According to r²SCAN+rVV10, LaSb2P (Pm) has an absorption of a small sphere in water (400 to 700 nm) of 14 μm²/μm³ and an absorption of a small sphere in water (700 to 1350 nm) of 3.0 μm²/μm³.

At the r2SCAN meta-GGA level, Sr2BiF8 (Immm) shows an absorption of a small sphere in water (400 to 700 nm) of 5.2 μm²/μm³ and an absorption of a small sphere in water (700 to 1350 nm) of 2.4 μm²/μm³.